Calculated properties

Task: estimate the transition-state theory on r²SCAN+rVV10 result for HfCl4 adsorbed on a full inhibitor layer of butyltrihydroxysilane (bound by Si(nBu)(OH)3 + H* → SiC4H11O2* + H2O; 2.8 per nm²), less one molecule per cell, on amorphous SiO<sub>2</sub> with 4.1 OH/nm² (cell footprint 1.45 nm², gas pressure set to 10 Pa) (remark: not checked against measurements; one patch of a glass that a learned potential made; the slab has a lower form; with estimated vibrations).
Answer: log10 of the equilibrium fractional coverage by the intact molecule, ignoring reactions (250 °C) 0.0